Computed values

| compound | case | method | remark | result |
|---|---|---|---|---|
| amorphous SiO2 containing one OH for every six silicon atoms (simulated as Si36O75H6) | reaction Si-O + HF → Si-F + H-O of one molecule with one Si-O bond, one site picked for a low TS, d(Si–O) = 1.61 Å, CN(attacked Si) = 4 O, CN(leaving O) = 2 Si, θ(Si–O–Si) = 130°, pre-reactive complex | r2SCAN+rVV10 | the glass is a bond-switching model | q_Bader(attacked Si) 3.26 e; Bader effective charge of the departing O atom -1.63 e; Bader effective charge of the F atom originating from the molecule -0.80 e; transferred-H Bader charge 0.76 e |
| hydrogenated amorphous silicon carbide (a-SiC:H, 42 at.% H, Si40C44H60 cell) | reaction Si-CH3 + H2O → Si-OH + CH4 of one molecule with one Si-CH3 bond, at one 1.89 Å bond picked for a low product, with the attacked Si bonded to 3 C and 1 Si, and the leaving C to 3 H and 1 Si at angles of 107°, 107° and 119° to the bond, at the transition state | r2SCAN+rVV10 | the glass is a bond-switching model | q_Bader(attacked Si) 2.09 e; Bader effective charge of the departing C atom -0.56 e; Bader effective charge of the O atom originating from the molecule -1.35 e; transferred-H Bader charge 0.48 e |
| organosilicate glass (SiCOH) with two methyl groups to three Si (modelled as Si27C18O45H54) | reaction Si-O + HCl → Si-Cl + H-O of one molecule with one Si-O bond, at one 1.64 Å bond picked for a low product, with the attacked Si bonded to 3 O and 1 C, and the leaving O to 2 Si at an angle of 140° to the bond, in the product | r2SCAN+rVV10 | the glass is a bond-switching model | q_Bader(attacked Si) 3.07 e; Bader effective charge of the departing O atom -1.47 e; Bader effective charge of the Cl atom originating from the molecule -0.77 e; transferred-H Bader charge 0.65 e |
| amorphous SiOₓ with x = 1.75 (modelled as Si40O70) | reaction Si-Si + H2O → Si-OH + H-Si of one molecule with one Si-Si bond, at one 2.32 Å bond picked for a low transition state and as typical, with the attacked Si bonded to 3 O and 1 Si, and the leaving Si to 3 O and 1 Si at angles of 103°, 111° and 119° to the bond, at the transition state | r2SCAN+rVV10 | the glass is a bond-switching model; other bonds change too | q_Bader(attacked Si) 3.16 e; Bader effective charge of the departing Si atom 2.69 e; Bader effective charge of the O atom originating from the molecule -1.32 e; transferred-H Bader charge -0.27 e |
| a-Si:H with 10 at.% H (H12Si108 model) | reaction Si-H + H2O → Si-OH + H2 of one molecule with one Si-H bond, at one 1.5 Å bond picked for a low transition state, with the attacked Si bonded to H at 1.50, Si at 2.32, Si at 2.37 and Si at 2.38 Å, and the leaving H to 1 Si, before the molecule comes | r2SCAN+rVV10 | a learned potential made the glass | q_Bader(attacked Si) 0.62 e; Bader effective charge of the departing H atom -0.62 e |
| Si42C10O64 model of amorphous silicon oxycarbide containing 9 at.% carbon and no hydrogen | reaction Si-O + HF → Si-F + H-O of one molecule with one Si-O bond, product structure, for one Si–O bond (1.7 Å, Si–O–Si angle 125°) chosen for a low-lying TS, with 3 O and 1 C around the attacked Si and 2 Si around the leaving O | r2SCAN+rVV10 | the glass is a bond-switching model | q_Bader(attacked Si) 3.16 e; Bader effective charge of the departing O atom -1.47 e; Bader effective charge of the F atom originating from the molecule -0.86 e; transferred-H Bader charge 0.68 e |
| CH2-bridged OSG (SiCOH) with CH2 at 25% of the bridging sites (modeled as Si32C16O48H32) | reaction Si-C + H2 → Si-H + H-C of one molecule with one Si-C bond, reactant state with the molecule at one bond selected as typical: 1.87 Å long, 1 O and 3 C on the attacked Si, 2 H and 2 Si on the outgoing C, whose other bonds lie at 109°, 110° and 116° to it | r2SCAN+rVV10 | the glass is a bond-switching model | q_Bader(attacked Si) 2.92 e; Bader effective charge of the departing C atom -1.44 e; QTAIM charge of the molecule's attacking H atom 0.00 e; transferred-H Bader charge 0.00 e |
| Si44N62H26 model of a-SiN:H with 20% hydrogen content | reaction Si-H + H2S → Si-SH + H2 of one molecule with one Si-H bond, at one 1.48 Å bond picked as typical, with the attacked Si bonded to 1 H and 3 N, and the leaving H to 1 Si, at the transition state | r2SCAN+rVV10 | the glass is a bond-switching model | q_Bader(attacked Si) 3.00 e; Bader effective charge of the departing H atom -0.38 e; Bader effective charge of the S atom originating from the molecule -0.45 e; transferred-H Bader charge 0.16 e |
| organosilicate glass (SiCOH) with one methyl group to three Si (modelled as Si30C10O55H30) | reaction Si-O + HCl → Si-Cl + H-O of one molecule with one Si-O bond, at one 1.62 Å bond picked as typical, with the attacked Si bonded to 4 O, and the leaving O to 2 Si at an angle of 132° to the bond, at the transition state | r2SCAN+rVV10 | the glass is a bond-switching model; the highest of 2 saddles | q_Bader(attacked Si) 3.20 e; Bader effective charge of the departing O atom -1.49 e; Bader effective charge of the Cl atom originating from the molecule -0.76 e; transferred-H Bader charge 0.67 e |
| hydrogenated amorphous silicon carbonitride (SiCN:H) with 39% H (modelled as Si36N22C28H54) | reaction Si-C + NH3 → Si-NH2 + H-C of one molecule with one Si-C bond, at one 1.96 Å bond picked for a low transition state, with the attacked Si bonded to 1 N and 3 C, and the leaving C to 1 H and 3 Si at angles of 102°, 111° and 121° to the bond, with the molecule beside it, before it reacts | r2SCAN+rVV10 | the glass is a bond-switching model | q_Bader(attacked Si) 2.80 e; Bader effective charge of the departing C atom -2.03 e; Bader effective charge of the N atom originating from the molecule -1.21 e; transferred-H Bader charge 0.39 e |
| organosilicate glass (SiCOH) with CH3/Si = 1 (Si22C22O33H66 model) | reaction Si-O + NH3 → Si-NH2 + H-O of one molecule with one Si-O bond, at the top of the barrier, where Si bonded to 3 O and 1 C is attacked and O bonded to 2 Si (bond angle 140°) leaves, for one 1.63 Å bond chosen for a low TS | r2SCAN+rVV10 | the glass is a bond-switching model | q_Bader(attacked Si) 3.10 e; Bader effective charge of the departing O atom -1.56 e; Bader effective charge of the N atom originating from the molecule -1.52 e; transferred-H Bader charge 0.54 e |
| a-Si4O5N2 | reaction Si-O + HF → Si-F + H-O of one molecule with one Si-O bond, at a representative 1.62 Å Si–O bond, attacked Si coordinated by 4 O, leaving O by 2 Si, Si–O–Si angle 131°, before adsorption of the molecule | r2SCAN+rVV10 | a learned potential made the glass | q_Bader(attacked Si) 3.27 e; Bader effective charge of the departing O atom -1.63 e |
| amorphous Si28B6P4O75 (BPSG, 3 B : 2 P : 14 Si) | reaction Si-O + H2O → Si-OH + H-O of one molecule with one Si-O bond, one 1.64 Å bond taken as typical, in a 128° Si–O–Si linkage with 4 O on the attacked Si and 2 Si on the leaving-group O, reactant state with the molecule nearby | r2SCAN+rVV10 | the glass is a bond-switching model | q_Bader(attacked Si) 3.28 e; Bader effective charge of the departing O atom -1.63 e; Bader effective charge of the O atom originating from the molecule -1.26 e; transferred-H Bader charge 0.64 e |
| fluorinated silica glass (SiOF) at 7 at.% F (simulated as Si36F8O68) | reaction Si-F + HBr → Si-Br + HF of one molecule with one Si-F bond, at one 1.57 Å bond picked as typical, with the attacked Si bonded to 1 F and 3 O, and the leaving F to 1 Si, at the transition state | r2SCAN+rVV10 | the glass is a bond-switching model | q_Bader(attacked Si) 3.18 e; Bader effective charge of the departing F atom -0.79 e; Bader effective charge of the Br atom originating from the molecule -0.46 e; transferred-H Bader charge 0.52 e |
| amorphous SiO2 structure of typical density obtained via bond-switching moves | reaction Si-O + H2O → Si-OH + H-O of one molecule with one Si-O bond, after reaction at a typical 1.62 Å bond between the Si under attack (4 O neighbors) and the leaving O (2 Si neighbors, bond angle 157°) | r2SCAN+rVV10 | the glass is a bond-switching model | q_Bader(attacked Si) 3.27 e; Bader effective charge of the departing O atom -1.46 e; Bader effective charge of the O atom originating from the molecule -1.49 e; transferred-H Bader charge 0.65 e |
| a-Si2N2O | reaction Si-N + H2 → Si-H + H-N of one molecule with one Si-N bond, at one 1.77 Å bond picked for a low transition state, with the attacked Si bonded to 4 N, and the leaving N to 3 Si at angles of 120° and 132° to the bond, before the molecule comes | r2SCAN+rVV10 | a learned potential made the glass | q_Bader(attacked Si) 3.06 e; Bader effective charge of the departing N atom -2.30 e |
| a-Si3N4 | reaction Si-N + HF → Si-F + H-N of one molecule with one Si-N bond, before the molecule approaches the Si of one SiN4 unit, at a typical 1.75 Å bond whose leaving N is shared by 3 Si at 113° and 123° to it | r2SCAN+rVV10 | a learned potential made the glass | q_Bader(attacked Si) 3.08 e; Bader effective charge of the departing N atom -2.32 e |
| a-SiOₓ (x = 1.5, Si44O66 model) | reaction Si-O + H2O → Si-OH + H-O of one molecule with one Si-O bond, transition structure for scission of a representative 1.63 Å bond in a 156° Si–O–Si bridge, target Si bound to 4 O, departing O to 2 Si | r2SCAN+rVV10 | the glass is a bond-switching model | q_Bader(attacked Si) 3.26 e; Bader effective charge of the departing O atom -1.54 e; Bader effective charge of the O atom originating from the molecule -1.43 e; transferred-H Bader charge 0.66 e |
| a-Na2Si2O5 | reaction Si-O + H2O → Si-OH + H-O of one molecule with one Si-O bond, at one 1.57 Å bond picked for a low transition state, with the attacked Si bonded to 4 O, and the leaving O to 1 Si and 3 Na at angles of 119°, 119° and 120° to the bond, with the molecule beside it, before it reacts | r2SCAN+rVV10 | a learned potential made the glass; other bonds change too | q_Bader(attacked Si) 3.23 e; Bader effective charge of the departing O atom -1.61 e; Bader effective charge of the O atom originating from the molecule -1.34 e; transferred-H Bader charge 0.62 e |